alpha-quartz silicon dioxide in P3221, No. 154, As–P complex (As_Si–P_Si), charge +1, spin 1/2, about C1 symmetry, nucleus: P with 4 O at 1.52 to 1.54 Å, part of the defect, 3.14 Å from the atom with the most spin by r2SCAN on HSE06 geometries (remark: this charge is never the stable one; the isotropic part lacks core polarization) => A_iso(³¹P) -4.89 MHz, ³¹P anisotropic hyperfine coupling constant b (A∥ = a + 2b) 5.57 MHz
the gas-phase ion-pair formation e⁻ + CH2SH → HSCH⁺ + H⁻ + e⁻, parent molecule: sulfanylmethyl radical by B2GP-PLYP-D3(BJ)//ωB97X-D3(BJ) (remark: not checked against measurements) => thermodynamic energy threshold E_thr at 0 K 11.81 eV
hydrogen-passivated Si0.5Ge0.5(100)-2×1 surface (one H on each dimer atom), C atom (in C5H9N2, which has no bond to the surface; bonded to H, C and N; one of 2 alike) of reacted 1,3-dimethylimidazol-2-ylidene (turned into C5H9N2 (with H from the slab, with no bond to the surface)), coverage = 0.82/nm2 by PBEsol ΔSCF on r2SCAN+rVV10 geometries (remark: one random arrangement of the alloy; other products may be lower) => binding energy Eb of the carbon 1s level with respect to the vacuum level of the surface without adsorbates (calibrated to one measured line) 290.32 eV
AgCuO2 in C2/m, No. 12, r2SCAN-relaxed structure, b < c < a by PBEsol (remark: it has a gap, or nearly one, in some functional, so may be no metal; the lattice has imaginary phonons at 295 K in one or more functionals) => ρλ (constant λ, from direction-averaged σ) 42.7 ×10⁻¹⁶ Ω m²
gaseous RhCl(NH2), name: amidochlororhodium by binary-encounter-Bethe (BEB) theory on Hartree-Fock orbitals with an ωB97M-V threshold (remark: not checked against measurements; Hartree-Fock's electronic state may differ from DFT's; a ground state's spin is unsure) => peak electron-impact TICS 11.1 Å², energy of the electron-impact ionisation cross-section maximum 77 eV
gas-phase reaction HfEt4 → HfEt3 + Et by a collision-limit estimate on ωB97M(2)//PBE0-D3(BJ) (remark: not checked against measurements) => log10(k∞,max/s⁻¹) at 200 °C -15.9, log10(k∞,max/s⁻¹) at 300 °C -9.8, log10(k∞,max/s⁻¹) at 400 °C -5.4
an interstitial N2 molecule in amorphous InGaZnO4 of low density (5.24 g/cm³), at a site beside a void where it rests at charge 0 as an N2 molecule, with N bonded to no metal, and N bonded to no metal, Fermi level at the conduction band minimum, against N2 gas by HISS (remark: a learned potential made the glass; not checked against measurements; without dispersion; one site in one model) => energy required to form the defect in charge state 0 0.34 eV
SiBr* + H* → HBr* + Si* on Mo3Si (110), Si-terminated surface by r2SCAN+rVV10//rev-vdW-DF2 (remark: not checked against measurements) => reaction energy relative to isolated adsorbed species, without coadsorbate interactions 0.82 eV
N on O's site in amorphous In-Ga oxide (In:Ga = 1:1), at an O site originally bonded to Ga at 1.84 Å, Ga at 1.84 Å, In at 2.18 Å by r²SCAN (remark: a learned potential made the glass; not checked against measurements, and a related check on crystals missed; a single hole may be bound too weakly; one site in one model) => (0/-) charge transition level below the CBM 0.12 eV, (0/-) charge transition level above the VBM 1.63 eV
the reaction Ru(EtCp)(dmpd)* → Ru(CH3C(CH)CHC(CH2)CH3)(EtCp)* + H* on Ru(0001) precovered with 7.5 NH per nm², 1.59 nm² cell, dmpd: 2,4-dimethylpentadienyl by harmonic transition-state theory on r2SCAN+rVV10//rev-vdW-DF2 (remark: the same calculation in rev-vdW-DF2 missed its lab check on clean surfaces' barriers; may be too fast, as any rise to the separated fragments isn't counted) => log10(kf/s⁻¹) at 200 °C 9.6, log10(kf/s⁻¹) at 300 °C 10.2, log10(kf/s⁻¹) at 400 °C 10.6
gallium zinc oxide (amorphous, 1 Ga per 1 Zn), Ga atom (neighbours O at 1.83, 1.85 and 1.91 Å; H at 1.56 Å; nearest metal Zn at 2.85 Å; 1.56 Å from the defect) at interstitial H (charge -1; as H on metal; nearest metals Ga at 1.6 Å, Zn at 2.4 Å, Ga at 3.0 Å, Ga at 3.2 Å and Zn at 3.3 Å) by LAK ΔSCF on r2SCAN geometries (remark: not checked against measurements; a learned potential made the glass; usually not the lowest form at this charge; without the cell's charged background, about 0.2 eV higher per unit of positive charge) => Ga 2p XPS binding energy shift vs. the mean over Ga atoms in the defect-free film -0.39 eV
4H-silicon carbide, P–vacancy complex (P_Si–V_C), 4H polytype, charge 0, spin 1/2, on the quasi-cubic site of C and the quasi-cubic site of Si, about Cs symmetry, nucleus: Si with 4 C at 1.88 to 1.89 Å, 3.06 Å from the atom with the most spin, mean of 2 alike by r2SCAN on HSE06 geometries (remark: the isotropic part lacks core polarization) => isotropic part of the ²⁹Si hyperfine tensor -31.9 MHz, silicon-29 dipolar hyperfine coupling constant (A∥ − A_iso)/2 -2.33 MHz
gaseous methyl isocyanide (CNMe), C atom (bonded to 3 H and N), isolated gas-phase molecule by RPBE ΔSCF on r2SCAN+rVV10 geometries => C 1s XPS binding energy on the vacuum scale with single-line experimental calibration 293.28 eV, C 1s chemical shift referenced to the carbon atom bonded to 4 H in the free CH4 molecule 2.44 eV
gaseous NiCl(NMe3), name: chloro(trimethylamine)nickel by ωB97M-V//ωB97X-D3(BJ) (remark: not checked against measurements; an electronic state is unsure) => adiabatic IP 7.47 eV
single Cr atom on freestanding pristine monolayer InSe by RPBE on r2SCAN+rVV10 geometries (remark: the same calculation in r2SCAN+rVV10 missed its lab check) => Eb at the lowest-energy site, relative to the free atom (positive = bound) 1.11 eV
alpha-Al2O3 in R-3c, Br migration by the interstitial mechanism, path: the lowest for long-range travel, charge +1 by r²SCAN (remark: a rival form or path lies close; not checked against measurements) => activation energy for migration under hydrostatic strain, volume change -1.5% 1.508 eV, activation energy for migration under hydrostatic strain, volume change +1.5% 1.558 eV, diffusion barrier at -2% equibiaxial strain in the (001) plane 1.028 eV, minimum hopping barrier among orientations at ε = -1% under uniaxial stress σ ∥ [100] 1.376 eV, minimum hopping barrier among orientations at ε = +1% under uniaxial stress σ ∥ [100] 1.597 eV